Calculations on H3PO4-induced splitting of Si(OH)F2-OSiH3 (SiO2 model cluster) at its Si–O bond under aqueous conditions (explicit solvation by 3 further H2O, 1 mol dm⁻³ etchant, by an associative mechanism) with ωB97M-V/SMD//B3LYP-D4 (remark: this method missed its lab check) yield a product complex (PC) electronic energy relative to infinitely separated reactants of -24.0 kJ/mol.
With ωB97M-V/SMD//B3LYP-D4, we obtain for the aqueous cleavage of the Si-Si bond of SiH2(OH)-Si(SiH3)(GeH3)2 (a cluster model of SiGe) by HF2⁻ (3 further explicit waters, etchant at 1 mol/L, associative path) (remark: this method missed its lab check) a product complex (PC) electronic energy relative to infinitely separated reactants of -164.9 kJ/mol.
Calculations on the aqueous cleavage of the Si-O bond of Si(OH)3-OAl(OH)3⁻ (a cluster model of a silicate of Al) by HF2⁻ (explicit solvation by 3 further H2O, 1 mol dm⁻³ etchant, by an associative mechanism) with ωB97M-V/SMD//B3LYP-D4 (remark: this method missed its lab check; continuum solvation is poor at so high a charge; includes the metal's uptake of water; the metal may hold too few waters; forms with a further bridge, which can be much lower, were left out) yield a product complex (PC) electronic energy relative to infinitely separated reactants of -62.7 kJ/mol.
With ωB97M-V/SMD//B3LYP-D4, we obtain for B(OH)2–OB(OH)2 + H3O⁺(aq) (B–O acid hydrolysis, B2O3 cluster model) (explicit solvation by 3 further H2O, 1 mol dm⁻³ etchant, by an associative mechanism) (remark: this method missed its lab check; probably too high, as the hydronium must stay beside the bond) a product complex (PC) electronic energy relative to infinitely separated reactants of -39.3 kJ/mol.